Computed values

[DFT (r2SCAN)] migration of F atoms through the bulk tungsten lattice (remark: this method missed its lab check): substitutional fluorine energy relative to the most stable fluorine state there = 0.00 eV, energy difference between interstitial F and the most stable state of F there = 0.59 eV